* near-interfacial V_O in an amorphous La2O3/HfO2 bilayer, both layers amorphous, 4.1 Å into the amorphous HfO2 from interface 2, at a site bonded to 3 Hf: r2SCAN (remark: one site in one model; a metastable level in HSE06; the glass itself may hold the carrier; the same calculation in HSE06 missed its lab check) transition level above valence band of amorphous La2O3 (0/-1) 3.48 eV, transition level above valence band of amorphous La2O3 (-1/-2) 3.47 eV